Simulation summary

According to DFT-PBEsol, the Cl interstitial in CuAl in C2/m (displacing one copper atom from its site, cell setting with β = 125°) (remark: not checked against measurements; a lower pair with a displaced host atom isn't counted) has a ΔEf relative to the most stable Cl site (Cu-rich limit set by E_f = 0 for a native defect) of 0.44 eV, a ΔEf relative to the most stable Cl site (Al-rich limit set by E_f = 0 for a native defect) of 0.73 eV and a relative formation energy of Cl (most stable site = 0) at chemical potentials midway between the two limits of 0.50 eV.